Simulation summary

Within PBEsol, a neutral vacant O site (VO) (site 1 of 2) in tetragonal Cr4KO8 in I4/m (26-atom supercell) is found to have a D(E) averaged from about 0.4 eV below to about 0.4 eV above E_F of 0.351 states/eV per atom, a DOS spin polarization near E_F of 98.37 %, a net magnetic moment of the simulation cell (spin only) of 20 Bohr magnetons and a highest spin magnetic moment among all atomic sites of 2.189 Bohr magnetons.

A neutral Cu vacancy in RuCuAl6 in P2/m (32-atom cell) was studied in HSE06, where its D(E) averaged from about 0.4 eV below to about 0.4 eV above E_F equals 0.309 states/eV per atom.